Computed values

| compound | space group | case | theory | remark | result |
|---|---|---|---|---|---|
| Zn5S2Se3 | Imm2 | - | r2SCAN | without LO-TO splitting | ω_max(Γ) 327 cm^-1 |
| MoSi2-type Au2Al | I4/mmm | +1% biaxial strain parallel to (001) | HSE06 | without LO-TO splitting | ω_max(Γ) 182 cm^-1 |
| Ca2PtGaO6 | R-3 | - | HSE06 | - | volume 11.2 Å3/atom |
| magnesium zinc oxide (Mg2ZnO3) | Cc | - | LMBJ | - | calculated smallest valence-to-conduction band gap at the same k-point 4.420 eV |